Task: estimate the hybrid DFT (HSE06) result for Tl3IrF7 (Cm).
Answer: maximum absolute local magnetic moment on Ir (atomic-sphere integration) 0.53 Bohr magnetons

Task: estimate the hybrid DFT (HSE06) result for AuTiS2 (P63/mmc).
Answer: maximum absolute local magnetic moment on Ti (atomic-sphere integration) 0.69 Bohr magnetons

Task: estimate the hybrid DFT (HSE06) result for MnHPO3 (P21/c).
Answer: maximum absolute local magnetic moment on Mn (atomic-sphere integration) 4.21 Bohr magnetons

Q: What does hybrid DFT (HSE06) give for Sr2CoReO6 (R-3)?
A: The maximum absolute local magnetic moment on Co (atomic-sphere integration) is 2.62 Bohr magnetons and the maximum absolute local magnetic moment on Re (atomic-sphere integration) is 0.42 Bohr magnetons.

Q: What does hybrid DFT (HSE06) give for CsBiCo2Cl8 (R-3)?
A: The maximum absolute local magnetic moment on Co (atomic-sphere integration) is 2.57 Bohr magnetons.

Task: estimate the hybrid DFT (HSE06) result for Cs2CaFeI6 (C2/m).
Answer: maximum absolute local magnetic moment on Fe (atomic-sphere integration) 3.67 Bohr magnetons

Task: estimate the hybrid DFT (HSE06) result for RbK2PbF8 (P2/m).
Answer: maximum absolute local magnetic moment on F (atomic-sphere integration) 0.48 Bohr magnetons

Q: What does hybrid DFT (HSE06) give for Ba4SrNb3O12 (Im-3m)?
A: The maximum absolute local magnetic moment on Nb (atomic-sphere integration) is 0.33 Bohr magnetons.